First-principles data

Calculations on an ordered monolayer of the carboxylic acid C13H26O2 (R-COOH → RCOO* + ½ H2, R = dodecyl) on bare (110) surface of NiAl (Γ = 4.33 molecules nm⁻², 1/cell) with rev-vdW-DF2 yield a N_gauche in the tails of 0 per cell, an average number of bonds between adsorbate and surface, N_b of 2 per molecule and an average adsorbate–substrate bond length d(O–Al) of 1.90 angstrom.

Calculations on an ordered monolayer of the carboxylic acid C9H18O2 (R-COOH → RCOO* + ½ H2, R = octyl) on bare Pt(111) surface (Γ = 5 molecules nm⁻², 1/cell) with rev-vdW-DF2 yield a N_gauche in the tails of 0 per cell, an average number of bonds between adsorbate and surface, N_b of 2 per molecule and an average adsorbate–substrate bond length d(O–Pt) of 2.12 angstrom.

Calculations on an ordered monolayer of the thiol C10H5F17S (R-SH → RS* + H*, R = 1H,1H,2H,2H-perfluorodecyl, H* on a surface anion) on bare tetragonal SrTiO3(001), TiO2-ended (Γ = 3.3 molecules nm⁻², 1/cell) with rev-vdW-DF2 yield a N_gauche in the tails of 0 per cell, an average number of bonds between adsorbate and surface, N_b of 1 per molecule and a bond distance between the adsorbate S and the surface Ti of 2.34 angstrom.

With rev-vdW-DF2, we obtain for an ordered monolayer of the thiol C11H22S (R-SH → RS* + H*, R = undec-10-enyl, H* on a surface anion) on bare (10-10) surface of GaN (Γ = 3.04 molecules nm⁻², 1/cell) a N_gauche in the tails of 0 per cell, an average number of bonds between adsorbate and surface, N_b of 1 per molecule and a bond distance between the adsorbate S and the surface Ga of 2.25 angstrom.

Calculations on an ordered monolayer of the phosphonic acid C12H24F3O3P (R-PO(OH)2 → RPO3H* + H*, R = 12,12,12-trifluorododecyl, H* on a surface anion) on bare rutile TiO2(110) (3.92 molecules per nm², 3 per cell) with rev-vdW-DF2 (remark: sensitive to the slab's thickness; not every molecule is bonded to the surface; protons moved, so the layer isn't quite the equation's product) yield a N_gauche in the tails of 0 per cell, an average number of bonds between adsorbate and surface, N_b of 1.33 per molecule and an average adsorbate–substrate bond length d(O–Ti) of 2.04 angstrom.

With rev-vdW-DF2, we obtain for an ordered monolayer of the sulfonic acid C4H10O3S (R-SO3H → RSO3* + H*, R = butyl, H* on a surface anion) on bare (100) surface of MgO (Γ = 4.55 molecules nm⁻², 2/cell) a N_gauche in the tails of 0 per cell, an average number of bonds between adsorbate and surface, N_b of 2 per molecule and an average adsorbate–substrate bond length d(O–Mg) of 2.05 angstrom.

With rev-vdW-DF2, we obtain for an ordered monolayer of the phosphonic acid C8H19O3P (R-PO(OH)2 → RPO3H* + ½ H2, R = octyl) on bare Ni(111) surface (Γ = 3.21 molecules nm⁻², 1/cell) a N_gauche in the tails of 0 per cell, an average number of bonds between adsorbate and surface, N_b of 2 per molecule and an average adsorbate–substrate bond length d(O–Ni) of 1.98 angstrom.

Calculations on an ordered monolayer of the amine C18H39N (R-NH2 → RNH2*, R = octadecyl) on bare (100) surface of ZrN (Γ = 4.77 molecules nm⁻², 1/cell) with rev-vdW-DF2 yield a N_gauche in the tails of 0 per cell, an average number of bonds between adsorbate and surface, N_b of 1 per molecule and a bond distance between the adsorbate N and the surface Zr of 2.45 angstrom.

Calculations on an ordered monolayer of the silanetriol C11H27NO3Si (O-H* + R-Si(OH)3 → O-Si(OH)2R* + H2O, R = 11-aminoundecyl) on α-quartz SiO2(0001) with 9.7 geminal silanols per nm² (3.25 molecules per nm², 2 per cell) with rev-vdW-DF2 (remark: the silanes aren't cross-linked) yield a N_gauche in the tails of 0 per cell, an average number of bonds between adsorbate and surface, N_b of 1 per molecule and an average adsorbate–substrate bond length d(Si–O) of 1.69 angstrom.

With rev-vdW-DF2, we obtain for an ordered monolayer of the thiol C4H10S (R-SH → RS* + ½ H2, R = butyl) on bare θ-TaN(0001), ending in Ta (4.48 molecules per nm², 1 per cell) a N_gauche in the tails of 0 per cell, an average number of bonds between adsorbate and surface, N_b of 3 per molecule and an average adsorbate–substrate bond length d(S–Ta) of 2.55 angstrom.

With rev-vdW-DF2, we obtain for an ordered monolayer of the carboxylic acid C19H38O2 (R-COOH → RCOO* + H*, R = octadecyl, H* on a surface anion) on clean hexagonal La2O3(0001) slab (Γ = 4.99 molecules nm⁻², 2/cell) (remark: includes a rearrangement of the surface) a N_gauche in the tails of 0 per cell, an average number of bonds between adsorbate and surface, N_b of 4 per molecule and an average adsorbate–substrate bond length d(O–La) of 2.74 angstrom.